Calculated properties

Calculations on the gas-phase dissociation InHMe2 → InMe2 + H with B2GP-PLYP-D3(BJ)//ωB97X-D3(BJ) (remark: not checked against measurements) yield a 0 K bond dissociation energy of 2.91 eV.
With CCSD(T)//ωB97X-D3(BJ), we obtain for the gas-phase dissociation SiMe(OEt)2 → SiMe(OEt) + OEt (remark: not checked against measurements; a structure keeps a stray imaginary mode) a 0 K bond dissociation energy of 3.35 eV.
With PBE0-D3(BJ)//ωB97X-D3(BJ), we obtain for the gas-phase dissociation ReMe4 → ReMe3 + CH3 (remark: not checked against measurements) a 0 K bond dissociation energy of 2.74 eV.
Calculations on the gas-phase dissociation GeCl2(OiPr) → GeCl2 + OiPr with B2GP-PLYP-D3(BJ)//ωB97X-D3(BJ) (remark: not checked against measurements) yield a 0 K bond dissociation energy of 1.88 eV.
With r²SCAN-D4//ωB97X-D3(BJ), we obtain for the Ca + H dissociation channel of the isolated CaH molecule (remark: not checked against measurements) a 0 K bond dissociation energy of 2.06 eV.
With r²SCAN-D4//ωB97X-D3(BJ), we obtain for the gas-phase dissociation TiCp(OH) → Ti(OH) + Cp (remark: not checked against measurements; a ground state's spin is unsure) a 0 K bond dissociation energy of 4.39 eV.
With B2GP-PLYP-D3(BJ)//ωB97X-D3(BJ), we obtain for the removal of one iodine atom from an isolated CFClBrI molecule to leave CFClBr (remark: not checked against measurements) a 0 K bond dissociation energy of 1.83 eV.
Calculations on the gas-phase dissociation TaCl5(py) → TaCl5 + pyridine (py: pyridine) with B2GP-PLYP-D3(BJ)//ωB97X-D3(BJ) (remark: not checked against measurements) yield a 0 K bond dissociation energy of 1.41 eV.
Calculations on the removal of one oxygen atom from an isolated TeOF molecule to leave TeF with B2GP-PLYP-D3(BJ)//ωB97X-D3(BJ) (remark: not checked against measurements) yield a 0 K bond dissociation energy of 3.85 eV.
With B2GP-PLYP-D3(BJ)//ωB97X-D3(BJ), we obtain for the gas-phase dissociation SiEt(OMe) → Si(OMe) + C2H5 (remark: not checked against measurements) a 0 K bond dissociation energy of 2.87 eV.
Calculations on the gas-phase dissociation Si(SiMe3)Cl3 → Si(SiMe3)Cl2 + Cl with PBE0-D3(BJ)//ωB97X-D3(BJ) (remark: not checked against measurements) yield a 0 K bond dissociation energy of 4.52 eV.
With ωB97M-V//ωB97X-D3(BJ), we obtain for the dissociation of gaseous N₂F₄ into two NF₂ fragments (parent molecule: tetrafluorohydrazine) (remark: not checked against measurements) a 0 K bond dissociation energy of 0.82 eV.
Calculations on the gas-phase dissociation GeF2Br → GeF2 + Br with ωB97M-V//ωB97X-D3(BJ) (remark: not checked against measurements) yield a 0 K bond dissociation energy of 0.94 eV.
Calculations on the removal of one oxygen atom from an isolated CuO₂ molecule to leave CuO with PBE0-D3(BJ)//ωB97X-D3(BJ) (remark: not checked against measurements; the double hybrid and the other functionals disagree; a ground state's spin is unsure) yield a 0 K bond dissociation energy of 2.73 eV.
With ωB97M-V//ωB97X-D3(BJ), we obtain for the removal of one fluorine atom from an isolated CrOF₂ molecule to leave CrOF (remark: not checked against measurements) a 0 K bond dissociation energy of 4.87 eV.
Calculations on the gas-phase dissociation Zn(OH)(dmap) → Zn(OH) + dmap (dmap: 1-dimethylamino-2-propoxo) with r²SCAN-D4//ωB97X-D3(BJ) (remark: not checked against measurements) yield a 0 K bond dissociation energy of 3.89 eV.
Calculations on the gas-phase dissociation SrH2 → SrH + H with ωB97M-V//ωB97X-D3(BJ) (remark: not checked against measurements) yield a 0 K bond dissociation energy of 2.52 eV.
With CCSD(T)//ωB97X-D3(BJ), we obtain for the removal of one fluorine atom from an isolated MoHF₄ molecule to leave MoHF₃ (remark: not checked against measurements) a 0 K bond dissociation energy of 3.84 eV.
With PBE0-D3(BJ)//ωB97X-D3(BJ), we obtain for the gas-phase dissociation InMe2Cl → InMe2 + Cl (remark: not checked against measurements) a 0 K bond dissociation energy of 4.28 eV.
With B2GP-PLYP-D3(BJ)//ωB97X-D3(BJ), we obtain for the removal of one fluorine atom from an isolated MgF(OH) molecule to leave Mg(OH) (remark: not checked against measurements) a 0 K bond dissociation energy of 5.98 eV.
Calculations on the removal of one hydrogen atom from an isolated CHF₂CN molecule to leave CF₂CN (parent molecule: difluoroacetonitrile) with r²SCAN-D4//ωB97X-D3(BJ) (remark: not checked against measurements) yield a 0 K bond dissociation energy of 3.75 eV.
With PBE0-D3(BJ)//ωB97X-D3(BJ), we obtain for the gas-phase dissociation S2F2 → SSF + F (parent molecule: disulfur difluoride) (remark: not checked against measurements) a 0 K bond dissociation energy of 3.09 eV.
Calculations on the removal of one fluorine atom from an isolated WF₃(NH₂) molecule to leave WF₂(NH₂) with PBE0-D3(BJ)//ωB97X-D3(BJ) (remark: not checked against measurements; a ground state's spin is unsure) yield a 0 K bond dissociation energy of 5.06 eV.
Calculations on the gas-phase dissociation ZnCl2 → ZnCl + Cl with ωB97M-V//ωB97X-D3(BJ) (remark: not checked against measurements) yield a 0 K bond dissociation energy of 4.41 eV.